Computed values

When monoclinic Ag$_{3}$ScZrTe$_{5}$ (Pm) is calculated with r2SCAN+rVV10, the magnetization M is 0.00 Bohr magnetons per atom.

When trigonal BaIr$_{2}$O$_{6}$ (P-31m) is calculated with HSE, the theoretical smallest valence-to-conduction band separation at the same k-point is 1.38 eV.

We ran the RPA on the bulk modulus (on r2SCAN's orbitals) on tetragonal ordered Mg$_{0.8}$Cd$_{0.2}$S (I-4m2) and found that its RPA bulk modulus is 62 GPa.

When monoclinic RuWO$_{6}$ (P2) is calculated with r2SCAN+rVV10, the heat of formation is -1.58 eV atom⁻¹.